Formula; System; Method; Remark; Change in adsorption energy from the clean surface (positive if weaker) [eV]
Si2H6 adsorbed on Si-terminated IrSi(011) (axes b < a < c) precovered with 2.5 CH2CHCH2 per nm²; 1.57 nm² cell; rev-vdW-DF2; "this method missed its lab check on clean surfaces; it may split as it lands; an adsorbed state may be short-lived; it binds differently on the clean surface"; 0.10
HCOO on Ru(10-15) precovered with C6H10 (2,3-dimethylbutadiene) at 1.2 per nm²; 1.69 nm² cell, dmbd: 2,3-dimethylbutadiene; optB88-vdW//rev-vdW-DF2; "the same calculation in rev-vdW-DF2 missed its lab check on clean surfaces; the clean surface's cell may differ in width"; -0.05
SiH3SiHSiH3 adsorbate on Ni/Si-terminated NiSi(111) with a preadsorbed iPr-dad density of 0.6 nm⁻²; 1.54 nm² cell, iPr-dad: 1,4-diisopropyl-1,4-diazabutadiene; rev-vdW-DF2; "this method missed its lab check on clean surfaces; the clean surface's cell may differ in width"; -0.04
SiH2Cl2 on the N(CH3)2-modified Mo3Si(110) slab (silicon termination, initial N(CH3)2 surface density 3.7 per nm²); in-plane cell area 1.35 nm²; r2SCAN+rVV10//rev-vdW-DF2; "the same calculation in rev-vdW-DF2 missed its lab check on clean surfaces; the layer rearranges into a higher form than its reference, and a lower one may exist; an adsorbed state may be short-lived; the search may have missed a lower arrangement of the layer"; 0.23